Calculated properties

| Compound | Symmetry | Theory | Remark | Energy of formation [eV/atom] |
|---|---|---|---|---|
| SnZn₄SiO₈ | #216 | r2SCAN | - | -1.86 |
| In5As2P3 | R3m | PET-MAD-S 1.6 (machine-learned potential) | - | -0.37 |
| Sn₄SiS₄Se₆ | #156 | LDA | doubtful: it includes the strain energy of another functional's geometry | -0.37 |
| CuAgHf₄ | #123 | BLYP | doubtful: it includes the strain energy of another functional's geometry | -0.14 |
| RhLi2Ga | P4/mmm | RPA@r2SCAN | - | -0.38 |
| SrCa2Si | P4/mmm | r2SCAN | - | -0.17 |
| Li₂KRbTe₂ | #99 | r2SCAN+D3(BJ) | doubtful: it includes the strain energy of another functional's geometry | -1.27 |
| MgCu₂GeSe₄ | #82 | SevenNet-l3i5 (machine-learned potential) | - | -0.48 |
| V₂RbCsAs₄ | #216 | PBEsol | - | -0.18 |
| Pd₂Ca | #74 | HSE06 | - | -0.63 |
| VScN₂ | #166 | PBEsol | - | -1.64 |
| ZnMg₂STe₂ | #44 | PET-OMat-S (machine-learned potential) | - | -0.83 |
| CuV₅ | #65 | HSE06 | - | 0.06 |
| Ni₂PdSc₃ | #123 | vdW-DF | - | -0.66 |
| CuAgZr₄ | #65 | HSE06 | - | -0.10 |
| Al₂AuZr | #123 | OFR2 | - | -0.59 |